Simulation summary

Calculations on a W dopant on a Ta site (W_Ta) in tetragonal Ta2MoPd in P4/mmm, #123 (substituted fraction x = 1/16) with r²SCAN yield an a of 3.251 Å, a unit-cell parameter c of 6.253 Å, an average bond length at the dopant site (14 nearest neighbors) of 2.941 Å and a volume change per atom of -0.377 %.
Calculations on a Cd dopant on a Pd site (Cd_Pd) in tetragonal La2CoPdC in P4/mmm, #123 (substituted fraction x = 1/6) with PET-OMat-S (machine-learned potential) yield a ΔE_sub of 0.97 eV.
Calculations on rhombohedral RbPt2Se3 in R-3m, #166 with r²SCAN yield an a of 7.431 Å and a unit-cell parameter c of 20.43 Å.
With r2SCAN+rVV10, we obtain for a Pb dopant on an Au site (Pb_Au) (site 2 of 2) in monoclinic TlAu3O6 in C2/m, #12 (substituted fraction x = 1/9) an a of 10.72 Å, a b of 6.856 Å, a unit-cell parameter c of 3.916 Å, an average bond length at the dopant site (4 nearest neighbors) of 2.267 Å and a volume change per atom of 0.255 %.
With PBEsol, we obtain for SrCo2Ga5 in Immm a formation enthalpy of -0.37 eV/atom.
In the lab, La4Ti3O12 (R-3) shows a = 5.551, c = 26.178 Å (12R). Calculations on rhombohedral La4Ti3O12 in R-3, #148 with HSE06 yield an a of 5.545 Å, a unit-cell parameter c of 26.16 Å, a density of 6.373 g/cm³, a mean distance to the closest neighbouring atom of 2.012 Å and a mean nearest-neighbour (NN) distance of titanium for a coordination number of 6 of 1.968 Å.
Calculations on the tetragonal EuFCl (100) surface in P4/nmm, #129 (4.0 Å thin film) with PBEsol yield a VBM depth below vacuum of 2.99 eV.
Calculations on the monoclinic La2ZnIrO6 (010) surface in P21/c, #14 (5.7 Å thin film) with HSE06 yield a mean distance to the closest neighbouring atom of 2.030 Å, a film thickness measured between the outermost atomic centers of 4.881 Å and a smallest interatomic separation of 1.926 Å.